Calculated properties

N on O's site next to Si on Hf's site in monoclinic HfO2 (P21/c) was studied in HSE06 (remark: some electrons of N_O–Si_Hf(-2) may be the host's own), where its association energy (N_{O} (q = -1) + Si_{Hf} (q = -1) ⇌ (N_{O}-Si_{Hf}) (q = -2), positive if bound) equals -0.22 eV.